* WSSe, neutral sulfur-site vacancy (V_{S}) in a sheet, cell size N_atoms = 36: DFT (PBE) (remark: doubtful) ionization potential 5.68 eV
* Hf2TiS6 (hafnium titanium sulfide) [C2/m, No. 12], freestanding sheet, 2-layer slab: r2SCAN+D3(BJ) E_vac − E_CBM 5.62 eV
* In3Ga5Al2As10 [Pm]: DFT (PBE) mass density 4.886 g cm⁻³, mean NN distance 2.514 Å, unit-cell edge length a 7.208 Å, cell parameter along the b axis 4.158 Å, unit cell dimension c 17.14 Å, β (conventional cell) 98.19 °
* WP2 (tungsten phosphide) [Cmc21, No. 36], (010) face, 22.3 Å thick: DFT (PBE) surface energy γ 1.43 J m⁻²
* NbMoSe4 (niobium molybdenum selenide) [P-6m2, No. 187], vanadium atom occupying a molybdenum lattice site, 1 out of 4: r2SCAN+D3(BJ) mean distance between the dopant and its 6 nearest neighbours 2.497 Å
* GeBiSbS4 [R3m, No. 160], freestanding sheet, 2-layer slab: rev-vdW-DF2 (remark: doubtful) E_vac − E_CBM 5.21 eV
* SnGePI, sheet: DFT (PBEsol) E_vac − E_CBM 4.14 eV
* intermetallic AuCuSn8 [C222, No. 21], (010) face, 5.8 Å thick: r2SCAN meta-GGA (remark: doubtful: it includes the strain energy of another functional's geometry) surface energy γ 0.34 J m⁻²
* Ca4P2O [I4/mmm], (100) surface, 8.9 Å film: DFT (PBEsol) E_vac − E_CBM 2.07 eV
* 2H-PbI2 [P-3m1, No. 164], freestanding sheet, 3-layer slab: DFT-LDA E_vac − E_CBM 4.27 eV
* rock-salt BiSe: DFT-LDA D(E) averaged from about 0.4 eV below to about 0.4 eV above E_F 0.676 states/eV per atom
* LaB2O4Cl [P-1, No. 2], germanium atom occupying a boron lattice site (Ge_{B}) (site 1 of 2), 1 out of 8: DFT (PBEsol) calculated widest DOS gap near the Fermi level E_F 1.969 eV, calculated ε(lowest unoccupied) − ε(highest occupied) 0.554 eV
* ordered In0.5Ga0.5S [P63mc, No. 186], freestanding sheet, 2-layer slab: PBE+D3(BJ) mean NN distance 2.446 Å, z_max − z_min of the atomic positions 12.90 Å, mean interlayer d-spacing 7.952 Å
* Hf3S4Se2 [Cm, No. 8], freestanding sheet, 2-layer slab: vdW-DF-cx (remark: doubtful) conduction-band effective mass 0.39 m₀
* ordered W0.75Mo0.25SSe [Pmm2, No. 25], neutral selenium-on-tungsten antisite defect (Se_{W}) (site 3 of 3), 24-atom cell, chemical potentials of the pure elements: rev-vdW-DF2 defect formation energy 5.15 eV
* Sc4Al3Cu [Im-3m]: DFT (PBE) ΔH_f -0.40 eV atom⁻¹
* MoReS4 (molybdenum rhenium sulfide) [Cm, No. 8], freestanding sheet, layer number N = 1: PET-OMat-S (machine-learned potential) (remark: doubtful: it includes the strain energy of another functional's geometry) ΔH_f -0.63 eV atom⁻¹
* 1T-TaS2 [P-3m1], sheet, 1 layer: DFT-LDA D(E) averaged from about 0.2 eV below to about 0.2 eV above E_F 0.489 states/eV per atom
* In4Se3 (indium selenide) [Pnnm, No. 58], (110) face, 9.3 Å thick: TPSS E_vac − E_CBM 4.31 eV
* Nb4CN4 [I4/m, No. 87]: PET-OMAD-S (machine-learned potential) compression modulus 261 GPa
* BeZn2S2Se [Imm2], (010) surface, 22.2 Å film: DFT (PBE) ionization potential 5.84 eV
* Au3Bi3In2Sn [P3m1]: PBE+D3(BJ) D(E) averaged from about 0.4 eV below to about 0.4 eV above E_F 0.407 states/eV per atom
* RuNiSi2 (ruthenium nickel silicide) [P4/mmm, No. 123], iridium atom occupying a ruthenium lattice site (Ir_{Ru}), 1 out of 8: DFT (PBEsol) unit-cell edge length a 2.909 Å, unit cell dimension c 5.536 Å, mean distance between the dopant and its 14 nearest neighbours 2.685 Å, atomic volume change ΔΩ/Ω_0 0.386 %
* intermetallic CoRu [P4/mmm, No. 123]: r2SCAN+rVV10 (remark: doubtful) magnetization M 0.71 Bohr magnetons per atom